| Compound | Space group | Theory | Magnetic moment per atom [μB per atom] |
|---|---|---|---|
| NiTiSiO₅ | P1̄ | r²SCAN+U | 0.00 |
| Ge3C3Sb2 | P3m1 | r²SCAN+rVV10 | 0.00 |
| Fe₅Pd | P3̄m1 | r²SCAN | 2.44 |
| V₅Ru₂Pt₃ | P2₁/m | r²SCAN | 0.00 |
| MgMn₄AlB₄ | Pmmm | r²SCAN | 0.00 |
| rock-salt lithium iodide | - | r²SCAN | 0.00 |
| MgCdAs₈ | P1̄ | r²SCAN+rVV10 | 0.00 |
| In₂NbO₅ | P1 | r²SCAN | 0.00 |